We ran r²SCAN ΔSCF on r²SCAN+rVV10 geometries on a surface Hf atom (bonded to 7 O, and to N of the adsorbate; 1.3 Å below the adsorbate-free surface's top heavy atom) beside intact adsorbed N2H4 on hydroxylated monoclinic HfO2(001), with 7.6 bridging OH per nm² (coverage 0.95 per nm²) (remark: its lab check passed, but had no case like this; less sure for a transition metal in a compound) and found that its binding energy offset of the hafnium 4f7/2 photoemission peak from the substrate's own peak is 0.23 eV, its initial-state contribution to the Hf 4f7/2 core-level shift relative to the substrate peak is 0.10 eV and its core-hole screening contribution to the Hf 4f7/2 BE shift relative to the substrate signal is 0.13 eV.